When Bi7Pt10O24 (space group P1) is calculated with a learned potential, on a structure that the potential relaxed and DFT didn't, the E_f (MLIP energy and geometry, not DFT-relaxed) is -0.792 eV/atom and the energy relative to competing phases from a machine-learning potential, on a geometry optimized with the potential but not with DFT is 61 meV atom⁻¹.